DFT results

crystal  space group  system  functional  remark  isotropic ²⁹Si hyperfine coupling a [MHz]  axial ²⁹Si hyperfine coupling b (A∥ = a + 2b) [MHz]
4H-silicon carbide  P6<sub>3</sub>mc  silicon-site scandium neighboring carbon-site chlorine, 4H polytype, charge -1, spin 1/2, on the hexagonal site of C and the quasi-cubic site of Si, about C1 symmetry, nucleus: Si with 4 C at 1.88 to 1.89 Å and 1 Si at 2.63 Å, 2.63 Å from the atom with the most spin  DD-PBE0 on HSE06 geometries  rough, as it's sensitive to the k-mesh; the isotropic part lacks core polarization  -43.6  -1.52